Calculations on Ti substituting for Hf in HfMoCN (P3m1) (1 in 9) with DFT-r2SCAN yield an electronic DOS in a window of about ±0.4 eV centered on the Fermi energy of 0.378 states/eV per atom. With DFT-PBEsol, we obtain for TaNbV2P4 (Cm) a formation enthalpy of -1.0 eV atom⁻¹. Calculations on a sheet of Zr2TeSe3 with DFT-HSE06 yield an ionization energy of 5.4 eV. With SevenNet-0 (machine-learned potential), we obtain for tetragonal BiLa4Sb (I4mm) a V/N of 34 Å^3/atom. Calculations on a (001)-oriented layered perovskite VSr2O4 surface (slab thickness = 12.6 Å) with DFT-PBEsol yield a net magnetization of 0.1 μ_B/atom. Calculations on a (001)-oriented orthorhombic CdSb surface (Pbca) (slab thickness = 17.1 Å) with revPBE yield an ionization energy of 4.3 eV. With DFT (LDA), we obtain for a neutral Te-on-Bi antisite (site 1 of 3) in GeBi3SbTe7 (P3m1) (36-atom cell) a computed max. energy gap near EF of 0.262 eV and a computed highest occupied to lowest unoccupied eigenvalue gap of 0.000 eV. With DFT (LDA), we obtain for a (0001)-oriented α-quartz-type BeF2 surface (slab thickness = 8.8 Å) (remark: doubtful: it includes the strain energy of another functional's geometry) an E_surf of 1.3 J m-2.